r2SCAN+rVV10 predicts that Mg:HfO₂, monoclinic P21/c, with Mg on 3.12% of cation sites, compensating V_O on 1.56% and uncompensated V_O on 3.12% of O sites (zero external stress, random alloy modelled by one Hf₃₁MgO₆₁ SQS) has a β of 99.2 deg and a crystal volume per cation-sublattice site of 34.05 Å^3.

r2SCAN+rVV10 predicts that ZrO₂ with the monoclinic P21/c structure and dual cation substitution by Sr (6.25%) and Ta (12.5%) (zero external stress, random alloy modelled by one Zr₂₆Ta₄Sr₂O₆₄ SQS) has a β of 98.9 deg and a crystal volume per cation-sublattice site of 35.17 Å^3.

r2SCAN+rVV10 predicts that HfO₂ with the monoclinic P21/c structure and dual cation substitution by Al (6.25%) and Mo (3.12%) (zero external stress, random alloy modelled by one Hf₂₉Al₂MoO₆₄ SQS) has a β of 99.0 deg and a crystal volume per cation-sublattice site of 33.91 Å^3.